First-principles data

B3LYP-D4/C-PCM with 12 explicit outer waters run on aqueous [Ni(HSO4)(H2O)5]⁺, octahedral, triplet, ligand bound by 1 sulfuryl O, protonated at sulfuryl O; ligand, in any protonation state: sulfate finished: mean bond length from Ni to the ligand's sulfuryl O = 2.161 Å, mean Ni–O(H2O) bond length = 2.094 Å, number of solute–H···OH₂ hydrogen bonds to the outer waters = 9, number of H-bonds accepted from outer-shell waters = 6